Calculated properties

r2SCAN+U predicts that pyrochlore Ru2Ca2O7 has a bulk modulus of 167 GPa.
DFT-r2SCAN gives orthorhombic Ru4LaCsAs4 (Cmmm, orthorhombic) a bulk modulus of 85 GPa.
r2SCAN+rVV10 gives tetragonal In2Mg13PbAg4Te20 (I-4, tetragonal) a bulk modulus of 40 GPa.
DFT (LDA) gives trigonal Au5Pt9GeB2 (P31m, trigonal) a bulk modulus of 224 GPa.